r²SCAN predicts that Ca2Ru2Si2C in C2/m has a first-neighbor distance r(Ru–C) of 1.86 Å, a first-neighbor distance r(Ru–Si) of 2.39 Å and a first-neighbor distance r(Ca–C) of 2.68 Å.